[PET-OMAD-S (machine-learned potential)] monoclinic ordered W0.375Mo0.625 (C2): average volume per atom = 15.5 Å^3/atom
[r2SCAN meta-GGA] cubic MgNb3 (Pm-3n): calculated band gap Eg = 0.00 eV